zincblende magnesium selenide (space group F-43m) (-1.5% biaxial strain in the (001) plane) was studied in DFT-r2SCAN, where its optical absorption threshold at 10 per micron equals 4.574 eV, its 589 nm reflectivity equals 14.15 %, its index of refraction n for 589 nm light equals 2.206, its k (589 nm) equals 0.000, its index of refraction n for 193 nm light equals 1.990 and its k (193 nm) equals 1.859. As measured, unstrained MgSe (phase not stated) has a refractive index of 2.44 (at 589 nm).
Within mBJ, KIrF6 (space group R-3m) is found to have an optical absorption threshold at 10 per micron of 4.084 eV, a 589 nm reflectivity of 6.028 %, an index of refraction n for 589 nm light of 1.651, a k (589 nm) of 0.000, an index of refraction n for 193 nm light of 1.778 and a k (193 nm) of 0.002.
Within mBJ, Cs2AlGaC4O12 (space group P-1) (-1% uniaxial strain along [100]) is found to have an optical absorption threshold at 10 per micron of 7.369 eV, a 589 nm reflectivity of 4.734 %, an index of refraction n for 589 nm light of 1.556, a k (589 nm) of 0.000, an index of refraction n for 193 nm light of 1.743 and a k (193 nm) of 0.000.
Within DFT-r2SCAN, Ag2ZnSnSTe3 (space group Cm) (remark: doubtful: so small a gap may close between the k-points) is found to have an optical absorption threshold at 10 per micron of 1.521 eV, a 589 nm reflectivity of 26.86 %, an index of refraction n for 589 nm light of 2.958, a k (589 nm) of 0.715, an index of refraction n for 193 nm light of 1.660 and a k (193 nm) of 2.049.
Within DFT-PBEsol, Mg2SnSiAs4 (space group I-4) (+1% biaxial strain in the (100) plane) is found to have an optical absorption threshold at 10 per micron of 1.765 eV, a 589 nm reflectivity of 43.01 %, an index of refraction n for 589 nm light of 4.205, a k (589 nm) of 1.557, an index of refraction n for 193 nm light of 1.190 and a k (193 nm) of 2.429.
Within DFT-HSE06, stannite-type CZSiS (-1.6% biaxial strain in the (110) plane) is found to have an optical absorption threshold at 10 per micron of 3.992 eV, a 589 nm reflectivity of 18.37 %, an index of refraction n for 589 nm light of 2.500, a k (589 nm) of 0.000, an index of refraction n for 193 nm light of 2.672 and a k (193 nm) of 1.409.
TlAgMnSnBr6 (space group R3) was studied in DFT-r2SCAN, where its optical absorption threshold at 10 per micron equals 3.041 eV, its 589 nm reflectivity equals 17.20 %, its index of refraction n for 589 nm light equals 2.417, its k (589 nm) equals 0.000, its index of refraction n for 193 nm light equals 1.706 and its k (193 nm) equals 1.393.
BaCaAl4O8 (space group Pm) (-0.75% biaxial strain in the (100) plane) was studied in HSE12, where its optical absorption threshold at 10 per micron equals 7.462 eV, its 589 nm reflectivity equals 7.082 %, its index of refraction n for 589 nm light equals 1.725, its k (589 nm) equals 0.000, its index of refraction n for 193 nm light equals 1.934 and its k (193 nm) equals 0.000.
MgZnGa2Al2O8 (space group Imm2) (-1.5% biaxial strain in the (001) plane) was studied in GW (G₀W₀@r2SCAN), where its optical absorption threshold at 10 per micron equals 6.981 eV, its 589 nm reflectivity equals 6.947 %, its index of refraction n for 589 nm light equals 1.716, its k (589 nm) equals 0.000, its index of refraction n for 193 nm light equals 1.990 and its k (193 nm) equals 0.068.
Pb2ZnGe2O7 (space group P-42_1m) (at 3 GPa) was studied in DFT-PBEsol, where its optical absorption threshold at 10 per micron equals 3.616 eV, its 589 nm reflectivity equals 15.56 %, its index of refraction n for 589 nm light equals 2.303, its k (589 nm) equals 0.001, its index of refraction n for 193 nm light equals 1.969 and its k (193 nm) equals 1.125.
Within TPSS, hexagonal moly disilicide (-1.5% uniaxial strain along [11-20]) is found to have an optical absorption threshold at 10 per micron of 1.254 eV, a 589 nm reflectivity of 55.91 %, an index of refraction n for 589 nm light of 5.234, a k (589 nm) of 2.937, an index of refraction n for 193 nm light of 2.140 and a k (193 nm) of 3.673. Experimentally, unstrained MoSi2 (C11b, I4/mmm) has a refractive index of 4.755 (single crystal, at 590.4 nm, along c, ellipsometry).
RbAgC2 (space group P42/mmc) (on the lattice of CsAgC2) was studied in DFT-HSE06, where its optical absorption threshold at 10 per micron equals 4.183 eV, its 589 nm reflectivity equals 6.901 %, its index of refraction n for 589 nm light equals 1.713, its k (589 nm) equals 0.000, its index of refraction n for 193 nm light equals 1.387 and its k (193 nm) equals 0.603.
Be4MgTe5 (space group I-4m2) was studied in DFT-r2SCAN, where its optical absorption threshold at 10 per micron equals 3.903 eV, its 589 nm reflectivity equals 21.89 %, its index of refraction n for 589 nm light equals 2.758, its k (589 nm) equals 0.000, its index of refraction n for 193 nm light equals 1.726 and its k (193 nm) equals 2.998.
LiCuBi2O2S2 (space group P-4m2) was studied in HSE06+D3(BJ), where its optical absorption threshold at 10 per micron equals 3.019 eV, its 589 nm reflectivity equals 27.43 %, its index of refraction n for 589 nm light equals 3.192, its k (589 nm) equals 0.143, its index of refraction n for 193 nm light equals 2.607 and its k (193 nm) equals 1.880.
Within DFT-r2SCAN, BeZn3TeS3 (space group Imm2) (Cm order with 42% unlike pairs) is found to have an optical absorption threshold at 10 per micron of 3.735 eV, a 589 nm reflectivity of 20.31 %, an index of refraction n for 589 nm light of 2.641, a k (589 nm) of 0.017, an index of refraction n for 193 nm light of 2.506 and a k (193 nm) of 2.428.
Within DFT-HSE06, Sc2CdGeO5 (space group P3m1) (on the lattice of Sc2ZnGeO5) is found to have an optical absorption threshold at 10 per micron of 3.242 eV, a 589 nm reflectivity of 17.84 %, an index of refraction n for 589 nm light of 2.463, a k (589 nm) of 0.000, an index of refraction n for 193 nm light of 2.820 and a k (193 nm) of 1.418.